Compound & Symmetry & System & Method & Result \\
\hline
Fe$_5$Al$_4$Si & #123 & - & PBEsol+DMFT & calculated band gap 0.00 eV \\
Ba2CuN2 & I4/mmm & (100) surface, 8.0 Å film & SevenNet-l3i5 (machine-learned potential) & surface energy 0.54 J/m2 \\